Simulation summary

PdHf31O64 [Cmm2]; HSE06; calculated VBM–CBM gap 3.53 eV
LiAc2I3 [I4/mmm]; r2SCAN; calculated VBM–CBM gap 0.00 eV
Mn4O4(HF)2(H5O2)(OH)4F5 [P-1]; HSE06; calculated VBM–CBM gap 2.64 eV
sodium magnesium niobium oxide Na2MgNb4O8 [P2/m, no. 10]; HSE06; calculated VBM–CBM gap 2.18 eV
In2CdGeP4 [Pmn21, no. 31]; HSE06; calculated VBM–CBM gap 1.63 eV
Nb2TiSr2Tl2O10 [Ccc2, no. 37]; r2SCAN; calculated VBM–CBM gap 2.61 eV
Mg4GeBiI [P-3m1, no. 164]; HSE06; calculated VBM–CBM gap 0.87 eV
Li2Si2O5 [Pbcm, no. 57]; HSE06; calculated VBM–CBM gap 7.10 eV
Al7Sb2Te8 [C2, no. 5]; HSE06; calculated VBM–CBM gap 2.48 eV
SiS2 [I-42d, no. 122]; HSE06; calculated VBM–CBM gap 4.75 eV
SiC [Pbca]; GW (G₀W₀@r²SCAN); calculated VBM–CBM gap 3.86 eV [measured: SiC (4H, P63mc): band gap 3.3 eV]
Ba3Ca2As2Te2 [R-3m]; HSE06; calculated VBM–CBM gap 2.12 eV
Ba2TiO4 [P21/c]; HSE06; calculated VBM–CBM gap 5.74 eV
Zr-Nb-Sn compound Zr11NbSn6 [P-31m, no. 162]; r2SCAN; calculated VBM–CBM gap 0.00 eV
Bi2CaSrNa6O10 [C2, no. 5]; HSE06; calculated VBM–CBM gap 2.99 eV
rhenium telluride ReTe2 [P-1, no. 2]; HSE06; calculated VBM–CBM gap 0.88 eV
K2PbSnBr2Cl4 [P21/c]; G0W0 with spin-orbit coupling; calculated VBM–CBM gap 3.17 eV
CuHg2BS4 [I-4]; HSE06; calculated VBM–CBM gap 1.25 eV
bismoclite (BiOCl); DD-RSH-CAM with spin-orbit coupling; calculated VBM–CBM gap 3.78 eV [measured: band gap 3.4 eV]
Zn2Ni4FeB2As [P4/mbm, no. 127]; r2SCAN; calculated VBM–CBM gap 0.00 eV
AuSr12Tl11Br24Cl12 [Imm2, no. 44]; HSE06; calculated VBM–CBM gap 4.41 eV
strontium beryllium bismuth hydride SrBeBiH [P63mc, no. 186]; r2SCAN; calculated VBM–CBM gap 1.16 eV
Al3LiNa6Ge2O12 [Pc, no. 7]; HSE06; calculated VBM–CBM gap 5.00 eV
As2S9 [R32, no. 155]; G0W0 with spin-orbit coupling; calculated VBM–CBM gap 3.94 eV
Y-Ni-In compound Y2Ni2In [Cmmm, no. 65]; PBEsol; calculated VBM–CBM gap 0.00 eV
IrAl36B11N48 [P1, no. 1]; HSE06; calculated VBM–CBM gap 1.68 eV
Ge3Nb3O14 [P-1, no. 2]; HSE06; calculated VBM–CBM gap 2.21 eV
lithium tungsten oxide LiWO3 [R3c, no. 161]; r2SCAN; calculated VBM–CBM gap 0.00 eV
In2VO8As [Pmma, no. 51]; HSE06; calculated VBM–CBM gap 4.10 eV
Rb2K2OCl2 [I4/mmm]; an optimally tuned hybrid with spin-orbit coupling; calculated VBM–CBM gap 3.62 eV
CrAl2Bi8Si9O36 [Pm, no. 6]; HSE06; calculated VBM–CBM gap 2.71 eV
Bi3SbS6 [P21/m]; an optimally tuned hybrid with spin-orbit coupling; calculated VBM–CBM gap 0.94 eV